Calculated properties

RPBE on r²SCAN geometries gives one impact of a neutral 25 eV H atom on amorphous SiO₂ surface with a free OH density of 1.4 nm⁻² (incident along the normal, on a line that passes 0.34 Å from O 0.6 Å below the top and 1.46 Å from Si 1.2 Å below the top, slab at 0 K, at the moment of the greatest force on the projectile) (remark: not checked against measurements; one trajectory, not a mean; a learned potential made the glass) a potential energy U, with U = 0 for the slab at rest and the projectile infinitely far away of 15.27 eV.
RPBE on r²SCAN geometries predicts that one impact of a neutral 50 eV Ar atom on bare (100)-oriented TiN surface (incident at 75° from the normal, on a line that passes 1.24 Å from N at the top and 1.97 Å from Ti 0.2 Å below the top, slab at 0 K, at the moment of the greatest force on the projectile) (remark: not checked against measurements; one trajectory, not a mean) has a potential energy U, with U = 0 for the slab at rest and the projectile infinitely far away of 5.50 eV.
RPBE on r²SCAN geometries gives one impact of a neutral 5 eV Cl atom on chlorine-terminated silicon (100) in the 2×1 reconstruction (one Cl at each end of every dimer) (incident along the normal, on a line that passes 1.91 Å from Si 1.2 Å below the top and 0.14 Å from Si 2.5 Å below the top, slab at 0 K, at the moment of the greatest force on the projectile) (remark: not checked against measurements; one trajectory, not a mean) a potential energy U, with U = 0 for the slab at rest and the projectile infinitely far away of 2.92 eV.
DFT-r2SCAN predicts that one impact of a neutral 50 eV Ar atom on β-Si₃N₄(0001) with surface densities of 6.0 nm⁻² for OH and 6.0 nm⁻² for NH (incident along the normal, aimed at a point 0.1 Å from the highest Si atom, on a line that passes 0.96 Å from O 1.2 Å above the top and 1.84 Å from H 1.1 Å above the top, slab at 0 K, at the moment of the greatest force on the projectile) (remark: not checked against measurements; one trajectory, not a mean) has a potential energy U, with U = 0 for the slab at rest and the projectile infinitely far away of 21.67 eV.
r²SCAN+rVV10 on r²SCAN geometries gives one impact of a neutral 50 eV Ar atom on Si0.5Ge0.5(100)-(2×1), with one Cl on each dimer atom (incident at 55° from the normal, on a line that passes 1.64 Å from Cl 2.0 Å above the top and 1.44 Å from Cl 1.9 Å above the top, slab at 0 K, at the moment of the greatest force on the projectile) (remark: not checked against measurements; one trajectory, not a mean) a potential energy U, with U = 0 for the slab at rest and the projectile infinitely far away of 12.06 eV.
RPBE on r²SCAN geometries predicts that one impact of a neutral 25 eV Ar atom on hydroxylated monoclinic HfO2(-111), with 2.3 terminal OH and 2.3 bridging OH per nm², after 3.1 exchanges per nm² of OH for Cl (incident along the normal, aimed at a point 0.1 Å from the highest Hf atom, on a line that passes 1.87 Å from O at the top and 0.10 Å from Hf 1.0 Å below the top, slab at 0 K, at the moment of the greatest force on the projectile) (remark: not checked against measurements; one trajectory, not a mean) has a potential energy U, with U = 0 for the slab at rest and the projectile infinitely far away of 20.84 eV.